formula & symmetry & system & theory & remark & result \\
\hline
MgScTi & P4/nmm & - & HSE06 & - & calculated energy band gap 0.00 eV \\
hexagonal Y₃Sc₃CuSi₂ & P-62m & - & r²SCAN & - & cell volume per atom 22.6 Å³ per atom \\
cubic MgScPtRh & F-43m & - & HSE06 & - & calculated energy band gap 0.00 eV \\
tetragonal Nb₃NiMo₄ & P4/mmm & - & HSEsol & without LO-TO splitting & maximum zone-center phonon frequency (no LO-TO splitting) 264 cm⁻¹ \\
Ba2V3O9 & P21 & +2.25% uniaxial strain along [001] & HSEsol & - & magnetic moment 0.07 μ_B/atom \\
triclinic CsYIn₂I₅Br & P1 & - & r²SCAN & - & hole effective mass (harmonic mean over directions) 0.742 m_e; maximum phonon frequency at Γ (simulation cell) 169.6 cm⁻¹; CsYIn₂Br₆–CsYIn₂I₆ mixing energy (R3 endmembers as reference) -0.297 meV atom⁻¹ \\
cubic BaNbO₃ & - & at a pressure of 15 GPa & LDA & - & electronic density of states near the Fermi level (within about 0.2 eV) 0.217 states/eV per atom; modulus of rigidity (Hill average) 114.8 GPa; E_Hill 300.9 GPa; elastic stiffness coefficient c11 507.5 GPa; elastic stiffness coefficient c12 143.9 GPa; elastic stiffness coefficient c44 83.61 GPa \\
tetragonal TiMoRu₃Co₃ & P-4m2 & - & HSE06 & - & formation energy 0.15 eV per atom \\
cubic ScCo₄Zn & F-43m & - & HSE06 & - & cell volume per atom 13.8 Å³ per atom \\
Ti2GeSi & Pmma & - & PBEsol & - & bulk modulus 117 GPa \\
HfZrS3Te & P3m1 & +0.75% biaxial strain in the (0001) plane & HSE06+D3(BJ) & - & electronic density of states near the Fermi level (within about 0.2 eV) 0.137 states/eV per atom; strain-induced change in total energy 1.280 meV atom⁻¹; mean in-plane stress (negative in compression) 1.137 GPa \\
Ba4Sc4As3P & I4mm & - & r²SCAN & - & cell volume per atom 33.5 Å³ per atom \\